At the r2SCAN+rVV10 level, a surface Al atom (bonded to 3 N; 0.9 Å below the adsorbate-free surface's top heavy atom) beside reacted NF3 (split into N (on N) and 3 × F (on Al)) on bare AlN(10-10) (coverage 1.08 per nm²) (remark: other products may be lower) shows a shortest bond length Al-N of 1.76 Å and a longest bond length Al-N of 1.86 Å.